Simulation summary

When O_i point defect near the interface of a-ZrO₂ on a-Al₂O₃ (5.3 Å from interface 1 on the a-ZrO₂ side, q = +2: 1 O + 2 Zr neighbours, q = -2: 3 Zr neighbours) is calculated with HSE06 (remark: one site in one model; the defect moves or rebonds away from this site), the total spin magnetic moment (q = +2) is 0.00 Bohr magnetons, the shortest bond length of the O atom, to O, charge state +2 is 1.421 angstrom and the IAO charge on the oxygen atom (q = +2) is -0.48 e. When solid Cu(hfac)2(C4H4N2) (C4H4N2 has SMILES c1cncnc1) (molecules joined by long bonds, space group I41cd, 8 formula units per primitive cell) is calculated with r2SCAN-D4//rev-vdW-DF2 (remark: the same calculation in rev-vdW-DF2 missed its lab check on differences between like compounds), the static-lattice sublimation energy is 142.5 kJ/mol, the latent heat of sublimation at 298 K, estimated by subtracting 2RT from the static energy is 137.5 kJ/mol and the D4 dispersion contribution to the static sublimation energy is 76.3 kJ/mol. We ran RPBE at r2SCAN's lattice on the C–Ge complex (C_Al–Ge_Al) in α-aluminium oxide (C3 geometry, q = 0) and found that its interatomic distance d_C–O from the defect C, averaged over 3 adjacent O atoms is 1.507 angstrom. We ran r2SCAN+rVV10 on a Br atom (bonded to Hf of the surface) of reacted HBr (split into Br (on Hf) and H (on O)) on F-terminated amorphous HfO₂ (6.7 F nm⁻²) (adsorption density 0.84 nm⁻²) (remark: one small patch, and a learned potential made the glass; the surface is metastable, as it has a lower form; other products may be lower) and found that its Br–Hf bond length to the surface is 2.62 angstrom and its perpendicular height above the outermost heavy atom of the adsorbate-free substrate is -1.1 angstrom. When a surface Zr atom (bonded to 6 O, and to Br of the adsorbate; 1.3 Å below the adsorbate-free surface's top heavy atom; one of 3 alike) beside reacted SiBr4 (split into Br3Si (on O and Zr) and Br (on Zr)) on clean monoclinic ZrO₂(1̄11) slab (adsorption density 0.75 nm⁻²) is calculated with PBEsol ΔSCF on r2SCAN+rVV10 geometries (remark: its lab check passed, but had no case like this; its calibration, in a metal, may not carry over; other products may be lower; less sure for a transition metal in a compound), the E_B(Zr 3d5/2) (adsorbate-free surface E_vac = 0, calibrated to one experimental line) is 186.38 eV. When an N atom (in a molecule with no bond to the surface; bonded to 2 C and Hf; accepting an H bond from N; one of 4 alike) of intact adsorbed Hf(NMe2)4 on (0001)-oriented β-Si₃N₄ with surface concentrations of 6.0 × 10¹⁴ NH₂/cm² and 6.0 × 10¹⁴ NH/cm² (adsorption density 0.67 nm⁻²) is calculated with HSE06 ΔSCF on r2SCAN+rVV10 geometries (remark: its lab check passed, but had no case like this), the E_B(N 1s) (adsorbate-free surface E_vac = 0, calibrated to one experimental line) is 402.31 eV and the N 1s chemical shift referenced to the substrate's own N 1s line is 1.87 eV. When a Ga DB (As_2O back-bonded) near Al₂O₃/In₀.₅Ga₀.₅As(001) with cation termination (0.5 Å into the In0.5Ga0.5As from interface 2, the lower cation-terminated (001) face of In0.5Ga0.5As against Al2O3, total charge -1, reaction: Ga-H + H in a bond of the channel → bare Ga + H2) is calculated with HSE06 + transition-state theory with a kT/h prefactor (remark: one path at one site in one model; the bonds that change differ from those named; not checked against measurements), the log10 of the ZPE-corrected forward rate constant in s⁻¹ at 125 °C is 3.6, the log10 of the ZPE-corrected forward rate constant in s⁻¹ at 400 °C is 7.6, the log10 of the reverse-reaction rate per second with zero-point vibrational energy correction, 125 °C is 5.4 and the log10 of the reverse-reaction rate per second with zero-point vibrational energy correction, 400 °C is 8.7. We ran PBE0-D3(BJ)/SMD//B3LYP-D4 on the aqueous oxidation of the Si-H bond of SiH(CH3)2-H (a cluster model of hydrogen-rich SiC or SiCO) by H2O2 (3 extra explicit waters, c(etchant) = 1 mol/L, oxidation in one step) (remark: this method missed its lab check; the change with temperature is unreliable) and found that its log10 of the per-bond transition state theory rate in s⁻¹ at 80 °C in 1 M etchant is -9.2. When an O atom (neighbours Ga at 1.84 Å (which has 4 O), Ga at 1.86 Å (4 O), Zn at 1.99 Å (4 O)) in amorphous GaZnO_x (Ga/Zn = 5/1) (defect-free, melt-quenched sample 4, broadened by 1 eV, energy scale aligned to the experimental peak of ZnO) is calculated with r2SCAN with half a core hole (remark: such values missed their lab check; a learned potential made the glass), the O K-edge XANES onset energy at σ = 0.25 Mb is 533.08 eV, the centre of gravity of the oxygen K-edge X-ray absorption spectrum over 528–548 eV is 539.19 eV, the 1st peak energy in O K-XANES (of 4 peaks) is 535.7 eV, the O K-edge XAS peak position (peak 2 of 4) is 537.4 eV, the energy of the 3rd of 4 peaks in the O K-edge XAS spectrum is 544.1 eV and the energy of the 4th of 4 peaks in the oxygen K-edge X-ray absorption spectrum is 546.6 eV. When a Ga atom (bonded to 4 O; 3.66 Å from the defect) at an O vacancy holding one H (charge +1; as H on metal; the missing O was bonded to 1 Ga and 3 Zn; nearest metals Zn at 1.9 Å, Zn at 1.9 Å, Ga at 2.4 Å, Zn at 3.0 Å and Ga at 3.4 Å) in amorphous In-Ga-Zn-O (In:Ga:Zn = 1:3:2) is calculated with HSE06 on r2SCAN geometries (remark: such values missed their lab check; a learned potential made the glass), the ⁷¹Ga NMR quadrupolar coupling parameter C_Q is -20.6 MHz. We ran PBEsol ΔSCF on r2SCAN+rVV10 geometries on an O atom (bonded to C; O-C 1.18 Å; one of 4 alike) of intact adsorbed dicobalt hexacarbonyl tert-butylacetylene on clean Rh(111) (adsorption density 1.01 nm⁻²) (remark: not checked against measurements; partly dissociated, with a bond stretched by over 18%; at best metastable, as a reacted form is lower) and found that its ΔE_B(O 1s) + Φ(adsorbate-free surface), relative to gaseous Co2(CO)6(HC≡CtBu), O bonded to C is -3.26 eV. We ran DD-PBE0 on HSE06 geometries on Al on Si's site next to interstitial H in ZrSiO4 (I41/amd) (charge -1, spin 1/2, about C1 symmetry, nucleus: Zr with 8 O at 2.17 to 2.34 Å and 1 H at 2.49 Å, with the most spin) (remark: hardly checked against measurements for such a metal; this charge is never the stable one; much of the isotropic part may be the PAW potential's error; the isotropic part is numerically unsure by about 3 MHz; the orbital term is left out, and may be large; the isotropic part lacks core polarization) and found that its isotropic hyperfine parameter a for zirconium-91 is 177 MHz. When an O atom (neighbours Ga at 1.81 Å (which has 4 O), Zn at 1.93 Å (4 O), Zn at 1.93 Å (4 O)) in reduced-density amorphous InGaZnO₄ (ρ = 5.53 g cm⁻³) (defect-free, melt-quenched sample 8, broadened by 1 eV, energy scale aligned to the experimental peak of ZnO) is calculated with LAK with a full core hole on r2SCAN geometries (remark: not checked against measurements; a learned potential made the glass), the O K-edge XANES peak height (absolute cross section, peak 1 of 2) is 0.95 Mb and the σ_abs at O K-edge peak 2 of 2 is 1.15 Mb. When interstitial Zn (Znᵢ) in tetragonal GaAlSb₂ (P4̄m2) (atomically ordered alloy) is calculated with DD-RSH-CAM (remark: a lower state may be missing; this method missed its lab check on levels), the zero-phonon line for hole capture in charge state 0 is 0.98 eV, the lattice relaxation energy for hole capture by the 0 charge state is 0.07 eV, the PL peak position for radiative hole capture by the 0 charge state is 0.91 eV and the emission FWHM at 300 K for hole capture in charge state 0 is 0.14 eV. We ran RPBE//r2SCAN+rVV10 on the reaction Ca(OCH3)* + CH3OH(g) → Ca(OCH3)2* + H* (on O) at a top Ca atom (originally bonded to 5 O) on bare (100) facet of CaO (in-plane supercell area: 1.37 nm2) (remark: not checked against measurements) and found that its reaction energy ΔE for taking up the ligand is -0.55 eV. We ran rev-vdW-DF2 on an ordered monolayer of the thiol C10H5F17S (R-SH → RS* + H*, R = 1H,1H,2H,2H-perfluorodecyl, H* on a surface anion) on rutile TiO₂, clean (110) surface (grafting density 3.49 molecules/nm², 2 per simulation cell) (remark: this kind of calculation missed its lab check; sensitive to the slab's thickness; such tilts were far too large; protons moved, so the layer isn't quite the equation's product) and found that its mean polar angle of the tail axes w.r.t. the surface normal is 24 deg. When Br adsorbed on clean GaAs(110), coverage 1.5 nm⁻² (in-plane supercell area: 1.35 nm2) is calculated with r2SCAN+rVV10 (remark: from a provisional projection), the mean ICOHP per Br–As bond, added Br with 1 As neighbours is -4.65 eV and the average covalent bond order ICOBI between Br and As for newly added Br bonded to 1 As is 0.86. When an O atom (bonded to 2 In and 2 Zn; 2.88 Å from the defect) at an O vacancy with one H 3.8 Å away (charge -1; as H on metal; the missing O was bonded to 1 Ga and 2 Zn; the metals nearest to the vacant site are In at 1.6 Å, In at 1.8 Å, Zn at 1.9 Å, Zn at 3.5 Å and In at 3.6 Å) in amorphous In-Ga-Zn-O (In:Ga:Zn = 5:1:3) is calculated with r²SCAN (remark: not checked against measurements; a learned potential made the glass; it may ionize in a larger cell; metals trap two of the electrons, and in HSE06 such forms are almost never as stable as charge +1; without the cell's charged background, about 0.2 eV higher per unit of positive charge; with the core hole its sign may differ), the initial-state oxygen 1s core-electron binding energy minus its mean value in the film without defects is 0.30 eV and the initial-state O 1s core-level shift (CLS) from the same atom's binding energy in the pristine structure is 0.05 eV. When an O vacancy near the interface of a-HfO₂ on ML WSe₂ (site in the amorphous HfO₂ film, 6.3 Å off interface 1, CN = 3 (Hf)) is calculated with HSE06+D3(BJ) (remark: one site in one model; one charge is only metastable; the glass itself may hold the carrier; a nearby site is lower; a lower state of another sort isn't counted; includes a wider rearrangement of the stack; not converged with the cell's size; a lower structure may be missing; this method missed its lab check; includes rebonding), the optical (+1 → +2) transition level above the monolayer WSe₂ VBM is 0.98 eV, the reorganization energy in the final charge state, q = +1 → +2 is 1.27 eV and the mass-weighted displacement ΔQ between charge states +2 and +1 is 25.8 amu^½ Å. When a surface Ga atom (bonded to 2 As, and to O of the adsorbate; 1.1 Å below the adsorbate-free surface's top heavy atom) beside reacted O3 (split into O2 (on As and Ga) and O (on As and Ga)) on clean In₀.₅Ga₀.₅As(110) slab (adsorption density 0.69 nm⁻²) is calculated with HSE06 ΔSCF on r2SCAN+rVV10 geometries (remark: its lab check passed, but had no case like this; the alloy is an ordered stand-in; its calibration, in a metal, may not carry over; other products may be lower), the E_B(Ga 2p3/2) (adsorbate-free surface E_vac = 0, calibrated to one experimental line) is 1122.33 eV. We ran r²SCAN on a C substitutional on O (C_O) in HfZrO₄ (hafnium zirconate) (Pc) (polar orthorhombic phase, Hf and Zr in alternate (001) planes, charge +3, at a 4-fold site of O, C1 symmetry, atom: the defect's C, with 2 O, 1 Hf and 2 Zr as neighbours) and found that its Einstein frequency along the stiffest axis (all other atoms fixed) is 867 cm^-1, its ν̃_E (intermediate-stiffness axis, all other atoms fixed) is 828 cm^-1 and its Einstein wavenumber along the softest principal axis (all other atoms fixed) is 488 cm^-1. When the Be–Sc complex (Be_Al–Sc_Al) in wurtzite aluminium nitride (charge +1, spin 1, about C1 symmetry, nucleus: Sc with 4 N at 2.02 to 2.14 Å, part of the defect, 3.77 Å from the atom with the most spin) is calculated with r2SCAN on HSE06 geometries (remark: transition-metal guests' couplings missed their lab check), the ⁴⁵Sc isotropic hfc constant is 29.1 MHz and the ⁴⁵Sc dipolar hyperfine coupling constant T (A_∥ = a_iso + 2T) is 13.1 MHz. We ran HSE06-D3(BJ)//r2SCAN+rVV10 on the ligand transfer F* + HCl → Cl* + HF, which hands Cl to a top Ca atom (originally bonded to 7 F) on CaF₂(111) (in-plane supercell area: 1.52 nm2) (remark: not checked against measurements) and found that its reactant adsorption energy before reaction (negative means binding) is -0.47 eV, its E_rxn, isolated reactants to isolated products is -0.33 eV, its energy of the adsorbed products relative to the separated reactants, before desorption is -0.71 eV and its E_des of the gaseous product is 0.39 eV. When Mo on Sb's site in stibnite Sb2S3 (Pnma) (on the 4c site with 5 S neighbours at a mean 2.70 Å, with the pure elements as reservoirs) is calculated with rev-vdW-DF2 with HSE06 band edges (remark: not checked against measurements), the formation energy ΔE_f with the Fermi level at the center of the bandgap is 0.55 eV and the defect charge state q (E_F at midgap) is 1 e.